transition-state theory on optB88-vdW//r²SCAN+rVV10 gives the reaction SiH(NMe2)3 → Si(NMe2)3* + H* (SiH(NMe2)3 = tris(dimethylamino)silane) at a full inhibitor layer of butanethiol (bound by BuSH → C4H9S* + ½ H2; 6.1 per nm²) on W (110), bare (surface cell area 1.48 nm², p = 10 Pa) (remark: not checked against measurements; from a constrained structure, not a true saddle; the final products' energy is unknown; the inhibitors move aside, over an unknown barrier; with estimated vibrations) a log10(net TOF / s⁻¹) at 150 °C, without competing reactions of -97.6, a log10(net TOF / s⁻¹) at 250 °C, without competing reactions of -79.7 and a log10(net TOF / s⁻¹) at 350 °C, without competing reactions of -67.6. transition-state theory on rev-vdW-DF2//r²SCAN+rVV10 predicts that the reaction Hf(NMe2)4 → Hf(NMe2)3* + NMe2* (Hf(NMe2)4 = tetrakis(dimethylamido)hafnium) at a full inhibitor layer of (dimethylamino)trimethylsilane (bound by SiMe3(NMe2) → SiC5H14N* + ½ H2; 2.2 per nm²) on Ru (10-10), bare (surface cell area 0.92 nm², p = 10 Pa) (remark: not checked against measurements; an unconfirmed saddle; crowded by its periodic images; its electronic state is in doubt; r2SCAN+rVV10's magnetism here may be an artefact; the inhibitors move aside, over an unknown barrier; the product can fall back, so it assumes a further step that takes 1 s; with estimated vibrations) has a log10(net TOF / s⁻¹) at 150 °C, without competing reactions of -31.4, a log10(net TOF / s⁻¹) at 250 °C, without competing reactions of -29.2 and a log10(net TOF / s⁻¹) at 350 °C, without competing reactions of -27.7. transition-state theory on rev-vdW-DF2//r²SCAN+rVV10 predicts that the reaction MoO2Cl2 → MoO2Cl* + Cl* at a full inhibitor layer of bis(dimethylamino)dimethylsilane (bound by SiMe2(NMe2)2 + H* → SiC4H12N* + C2H7N; 1.7 per nm²) on a-HfO2 (6.7 OH/nm²) (surface cell area 1.19 nm², p = 10 Pa) (remark: not checked against measurements; from a constrained structure, not a true saddle; in the adsorbed product the ligand only bridges to the surface; no saddle was found; one patch of a glass that a learned potential made; the product can fall back, so it assumes a further step that takes 1 s; with estimated vibrations) has a log10(net TOF / s⁻¹) at 250 °C, without competing reactions of -2.7, a log10(net TOF / s⁻¹) at 400 °C, without competing reactions of -5.2 and a log10(net TOF / s⁻¹) at 550 °C, without competing reactions of -6.7. transition-state theory on r²SCAN+rVV10 gives the reaction O-H* + Ru(EtCp)2 → O-Ru(EtCp)* + EtCpH (Ru(EtCp)2 = bis(ethylcyclopentadienyl)ruthenium) at a full inhibitor layer of ethanol (bound by EtOH + OH* → C2H5O* + H2O; 3.4 per nm²), less one molecule per cell, on amorphous MoO3 with 4.1 OH/nm² (model of the native oxide on Mo) (surface cell area 1.46 nm², p = 10 Pa) (remark: not checked against measurements; a structure isn't fully relaxed; from a constrained structure, not a true saddle; one patch of a glass that a learned potential made; the adsorbed precursor is ionized, so this holds only at about one per cell; with estimated vibrations) a log10(net TOF / s⁻¹) at 150 °C, without competing reactions of -7.9, a log10(net TOF / s⁻¹) at 250 °C, without competing reactions of -6.5 and a log10(net TOF / s⁻¹) at 350 °C, without competing reactions of -5.6. transition-state theory on optB88-vdW//r²SCAN+rVV10 predicts that the reaction O-H* + Ru(EtCp)2 → O-Ru(EtCp)* + EtCpH (Ru(EtCp)2 = bis(ethylcyclopentadienyl)ruthenium) at a full inhibitor layer of 1,3-diisopropylimidazol-2-ylidene (bound by IiPr + H* → C9H17N2*; 0.7 per nm²) on a-SiO2 (4.1 OH/nm²) (surface cell area 1.45 nm², p = 10 Pa) (remark: not checked against measurements; one patch of a glass that a learned potential made; the product can fall back, so it assumes a further step that takes 1 s; the slab has a lower form; with estimated vibrations) has a log10(net TOF / s⁻¹) at 250 °C, without competing reactions of -11.2 and a log10(net TOF / s⁻¹) at 350 °C, without competing reactions of -8.8. transition-state theory on rev-vdW-DF2//r²SCAN+rVV10 predicts that the reaction Ru(cymene)(chd) → Ru(chd)* + cymene* (Ru(cymene)(chd) = (1,3-cyclohexadiene)(p-cymene)ruthenium) at a full inhibitor layer of acetylacetone (enol) (bound by Hacac → C5H7O2* + ½ H2; 3.4 per nm²) on bare (100) face of TiN (surface cell area 1.78 nm², p = 10 Pa) (remark: not checked against measurements; a structure isn't fully relaxed; a surface atom is drawn up, over an unknown barrier; from a constrained structure, not a true saddle; its electronic state is in doubt; the final products' energy is unknown; the top may be a constrained point on the way into the layer; with estimated vibrations) has a log10(net TOF / s⁻¹) at 150 °C, without competing reactions of -86.5, a log10(net TOF / s⁻¹) at 250 °C, without competing reactions of -70.5 and a log10(net TOF / s⁻¹) at 350 °C, without competing reactions of -59.5. transition-state theory on rev-vdW-DF2//r²SCAN+rVV10 predicts that the reaction HfCl4 → HfCl4* (between the inhibitors) at a full inhibitor layer of (dimethylamino)trimethylsilane (bound by SiMe3(NMe2) → SiC5H14N* + ½ H2; 2.0 per nm²) on Rh (111), bare (surface cell area 0.99 nm², p = 10 Pa) (remark: not checked against measurements; from a constrained structure, not a true saddle; its electronic state is in doubt; r2SCAN+rVV10's magnetism here may be an artefact; the inhibitors move aside, over an unknown barrier; the top may be a constrained point on the way into the layer; with estimated vibrations) has a log10(net TOF / s⁻¹) at 150 °C, without competing reactions of -2.2, a log10(net TOF / s⁻¹) at 250 °C, without competing reactions of -1.8 and a log10(net TOF / s⁻¹) at 350 °C, without competing reactions of -1.9. transition-state theory on r²SCAN+rVV10 predicts that the reaction MoCl5 → MoCl4* + Cl* at a full inhibitor layer of butanethiol (bound by BuSH + OH* → C4H9S* + H2O; 3.8 per nm²), less one molecule per cell, on disordered RuO2 on Ru(0001) with an OH density of 3.8 nm⁻² (ruthenium native-oxide model) (surface cell area 1.57 nm², p = 10 Pa) (remark: not checked against measurements; from a constrained structure, not a true saddle; its electronic state is in doubt; one patch of a glass that a learned potential made; the adsorbed precursor is ionized, so this holds only at about one per cell; the product can fall back, so it assumes a further step that takes 1 s; the reference layer relaxed to a lower form; the top may be a constrained point on the way into the layer; with estimated vibrations) has a log10(net TOF / s⁻¹) at 250 °C, without competing reactions of -1.5, a log10(net TOF / s⁻¹) at 400 °C, without competing reactions of -4.4 and a log10(net TOF / s⁻¹) at 550 °C, without competing reactions of -6.2. transition-state theory on optB88-vdW//r²SCAN+rVV10 predicts that the reaction HfCp(NMe2)3 → C11H22HfN3* + H* (by C-H scission; HfCp(NMe2)3 = (cyclopentadienyl)tris(dimethylamido)hafnium) at a full inhibitor layer of butanoic acid (bound by nPrCOOH → C4H7O2* + ½ H2; 6.1 per nm²), less one molecule per cell, on bare Cu(111) (1.48 nm² cell, gas at 10 Pa) (remark: not checked against measurements; a higher saddle may lie on the way; a product has no bond to the surface, and might desorb; an unconfirmed saddle; assumes that the H is carried off; the inhibitors move aside, over an unknown barrier; with estimated vibrations) has a log10(net TOF / s⁻¹) at 150 °C, without competing reactions of -27.1, a log10(net TOF / s⁻¹) at 250 °C, without competing reactions of -22.4 and a log10(net TOF / s⁻¹) at 350 °C, without competing reactions of -19.2. transition-state theory on r²SCAN+rVV10 gives the reaction [C4H12O3Si]* + Mo(CO)6 → [C4H12O3Si]Mo(CO)5* + CO at a full inhibitor layer of butyltrihydroxysilane (bound by Si(nBu)(OH)3 → SiC4H11O3* + ½ H2; 5.2 per nm²), less one molecule per cell, on Mo (110), bare (surface cell area 1.54 nm², p = 10 Pa) (remark: not checked against measurements; from a constrained structure, not a true saddle; the final products' energy is unknown; the reference layer relaxed to a lower form; with estimated vibrations) a log10(net TOF / s⁻¹) at 150 °C, without competing reactions of -55.5, a log10(net TOF / s⁻¹) at 250 °C, without competing reactions of -45.6 and a log10(net TOF / s⁻¹) at 350 °C, without competing reactions of -38.8. transition-state theory on optB88-vdW//r²SCAN+rVV10 gives the reaction C4H7O2* + H2O → nPrCOOH + OH* at a full inhibitor layer of butanoic acid (bound by nPrCOOH + NH2* → C4H7O2* + NH3; 4.3 per nm²) on amorphous Si3N4 surface with 4.3 NH2 nm⁻² and 4.3 NH nm⁻² (surface cell area 1.16 nm², p = 10 Pa) (remark: r2SCAN+rVV10 missed its lab check on layers' densities and losses; a higher saddle may lie on the way; a lower path may exist; an unconfirmed saddle; its edge-sharing tetrahedra may be unusually reactive; one patch of a glass that a learned potential made; the loss may only thin the layer; the slab has a lower form; with estimated vibrations) a log10(net TOF / s⁻¹) at 150 °C, without competing reactions of -1.6, a log10(net TOF / s⁻¹) at 250 °C, without competing reactions of -0.7, a log10(net TOF / s⁻¹) at 350 °C, without competing reactions of 0.0 and a log10(net TOF / s⁻¹) at 450 °C, without competing reactions of 0.5. transition-state theory on r²SCAN+rVV10 gives the reaction C2H5O* + H2O → EtOH + OH* at a full inhibitor layer of ethanol (bound by EtOH → C2H5O* + ½ H2; 4.2 per nm²) on Pt (111), bare (surface cell area 1.67 nm², p = 10 Pa) (remark: this method missed its lab check on layers' densities and losses; other bonds change too; the loss may only thin the layer) a log10(net TOF / s⁻¹) at 150 °C, without competing reactions of -5.5, a log10(net TOF / s⁻¹) at 250 °C, without competing reactions of -4.2, a log10(net TOF / s⁻¹) at 350 °C, without competing reactions of -3.2 and a log10(net TOF / s⁻¹) at 450 °C, without competing reactions of -2.6. transition-state theory on optB88-vdW//r²SCAN+rVV10 gives the reaction O-H* + HfCl4 → O-HfCl3* + HCl at a full inhibitor layer of acetic acid (bound by AcOH + OH* → C2H3O2* + H2O; 4.5 per nm²), less one molecule per cell, on m-ZrO2(-111) hydroxylated with 4.5 bridging OH nm⁻² (surface cell area 1.33 nm², p = 10 Pa) (remark: not checked against measurements; with estimated vibrations) a log10(net TOF / s⁻¹) at 150 °C, without competing reactions of 3.5, a log10(net TOF / s⁻¹) at 250 °C, without competing reactions of 4.1 and a log10(net TOF / s⁻¹) at 350 °C, without competing reactions of 4.1.